Q: What does r2SCAN+rVV10 give for SiMe3(NMe2) adsorbed on fluorinated monoclinic HfO2(001), with 7.6 bridging F per nm² (coverage 0.95 per nm², intact) (remark: one of several forms of this termination; the surface is metastable, as it has a lower form)?
A: The closest bonding distance of adsorbate N to surface Hf is 2.49 Å, the largest Δd(Si-N) on adsorption is 0.105 Å, the largest Δd(C-N) on adsorption is 0.043 Å and the largest Δd(C-H) on adsorption is -0.016 Å.